Within HISS, C_3≡C• dangling bond near the interface of SiO₂ on diamond(111) (0.7 Å into the diamond from interface 1, total charge 0, reaction: C• + H2 → C-H + H) (remark: one path at one site in one model; not checked against measurements) is found to have an energy change from the isolated neutral dangling bond and gaseous H₂ to the initial state of 0.08 eV, an energy of the transition state with respect to the neutral dangling bond plus free H₂ of 0.69 eV, an E_FS relative to neutral DB + H₂(g) of 0.03 eV and an asymptotic reaction energy (separated reactants to separated products) of -0.03 eV.